* LiUOsO6 (P312): DFT (r2SCAN) volume 11.4 Å³ per atom